Calculated properties

WTlOBr$_4$ (space group C2/m, #12), neutral missing O atom (v$_{O}$), 28-atom cell / rVV10 / density of states within about 0.4 eV of the Fermi energy: 0.635 states/eV per atom
LiNi$_2$P$_2$ (space group I4/mmm, #139), neutral missing Ni atom (v$_{Ni}$), 25-atom cell / DFT-PBEsol / density of states within about 0.4 eV of the Fermi energy: 0.510 states/eV per atom
Zr$_2$TiIn (space group P4/mmm, #123), neutral missing Zr atom (v$_{Zr}$), 32-atom cell / DFT-PBEsol / density of states within about 0.4 eV of the Fermi energy: 1.125 states/eV per atom
Sc3CoCu2 (space group Cmmm), neutral Sc vacancy (8-fold site), 24-atom cell / hybrid DFT (HSE06) / density of states within about 0.4 eV of the Fermi energy: 0.606 states/eV per atom / spin polarization P close to the Fermi level: -1.77 % / net spin magnetisation per cell: 0.896 μB / maximum local spin moment: 1.601 μB